Formula	Symmetry	Method	Atomic volume [Å3/atom]
Al2GaSbAs2	P1	PBEsol	24.7